According to BEEF-vdW on rev-vdW-DF2 geometries, an ordered monolayer of the alcohol C4H10O (R-OH → RO* + H*, R = butyl, H* on a surface anion) on bare Ga$_{2}$O$_{3}$(010) in its β phase (remark: this kind of calculation missed its lab check; at one density or more, includes a rearrangement of the surface) has a packing density with the lowest energy per molecule among 1.46, 2.91 and 4.37 of 1.46 molecules/nm².
At the optB88-vdW on rev-vdW-DF2 geometries level, an ordered monolayer of the sulfonic acid C10H5F17O3S (R-SO3H → RSO3* + H*, R = 1H,1H,2H,2H-perfluorodecyl, H* on a surface anion) on bare hex-La$_{2}$O$_{3}$(0001) (remark: this kind of calculation missed its lab check; at one density or more, includes a rearrangement of the surface) shows a packing density with the lowest energy per molecule among 2.49, 2.99 and 3.74 of 3.74 molecules/nm².
According to optB88-vdW on rev-vdW-DF2 geometries, an ordered monolayer of the phosphonic acid C18H39O3P (R-PO(OH)2 → RPO3* + H2, R = octadecyl) on bare Au(111) (remark: this kind of calculation missed its lab check; without the herringbone reconstruction) has a packing density with the lowest energy per molecule among 3.43, 3.92 and 4.58 of 4.58 molecules/nm².
At the optB88-vdW on rev-vdW-DF2 geometries level, an ordered monolayer of the thiol C6H5F9S (R-SH → RS* + H*, R = 1H,1H,2H,2H-perfluorohexyl, H* on a surface anion) on clean monoclinic ZrO$_{2}$($\bar{1}$11) (remark: this kind of calculation missed its lab check; at one density or more, protons moved, so the layer isn't quite the equation's product) shows a packing density with the lower energy per molecule (2.25 vs. 3.38) of 2.25 molecules/nm².
According to r²SCAN+rVV10 on rev-vdW-DF2 geometries, an ordered monolayer of the phosphonic acid C18H39O3P (R-PO(OH)2 → RPO3* + H2, R = octadecyl) on pristine (0001) facet of Co (remark: this kind of calculation missed its lab check) has a packing density with the lowest energy per molecule among 3.17, 3.81 and 4.76 of 4.76 molecules/nm².
According to BEEF-vdW on rev-vdW-DF2 geometries, an ordered monolayer of the carboxylic acid C7HF5O2 (R-COOH → RCOO* + ½ H2, R = pentafluorophenyl) on pristine (111) facet of Pt (remark: this kind of calculation missed its lab check) has a packing density with the lowest energy per molecule among 3, 3.75 and 4.28 of 3.75 molecules/nm².
According to r²SCAN+rVV10 on rev-vdW-DF2 geometries, an ordered monolayer of the sulfonic acid C6H6O3S (R-SO3H → RSO3* + ½ H2, R = phenyl) on pristine (110) facet of Mo (remark: this kind of calculation missed its lab check) has a packing density with the lowest energy per molecule among 3.58, 4.09 and 4.77 of 4.77 molecules/nm².
At the optB88-vdW on rev-vdW-DF2 geometries level, an ordered monolayer of the thiol C12H26S (R-SH → RS* + H*, R = dodecyl, H* on a surface anion) on bare tetragonal SrTiO3(001), TiO2-ended (remark: this kind of calculation missed its lab check; at one density or more, protons moved, so the layer isn't quite the equation's product) shows a packing density with the lower energy per molecule (3.3 vs. 4.95) of 4.95 molecules/nm².
At the BEEF-vdW on rev-vdW-DF2 geometries level, an ordered monolayer of the carboxylic acid C3H6O2 (R-COOH → RCOO* + H*, R = ethyl, H* on a surface anion) on clean rutile SnO$_{2}$(110) (remark: this kind of calculation missed its lab check; sensitive to the slab's thickness; at one density or more, not every molecule is bonded to the surface; at one density or more, protons moved, so the layer isn't quite the equation's product) shows a packing density with the lowest energy per molecule among 2.33, 3.11 and 4.66 of 2.33 molecules/nm².
At the BEEF-vdW on rev-vdW-DF2 geometries level, an ordered monolayer of the thiol C6H6S (R-SH → RS* + ½ H2, R = phenyl) on bare Rh(111) (remark: this kind of calculation missed its lab check; at one density or more, a ring has leant over, and binds through its carbons) shows a packing density with the lowest energy per molecule among 3.22, 4.02 and 4.6 of 4.60 molecules/nm².
At the r²SCAN+rVV10 on rev-vdW-DF2 geometries level, an ordered monolayer of the carboxylic acid C7H6O2 (R-COOH → RCOO* + ½ H2, R = phenyl) on pristine (110) facet of Cu (remark: this kind of calculation missed its lab check) shows a packing density with the lowest energy per molecule among 3.19, 3.72 and 4.46 of 4.46 molecules/nm².
At the rev-vdW-DF2 level, an ordered monolayer of the sulfonic acid C18H38O3S (R-SO3H → RSO3* + H*, R = octadecyl, H* on a surface anion) on α-Al$_{2}$O$_{3}$ (surface orientation (1$\bar{1}$02), no adsorbates) (remark: this kind of calculation missed its lab check) shows a packing density with the lower energy per molecule (2.74 vs. 4.11) of 4.11 molecules/nm².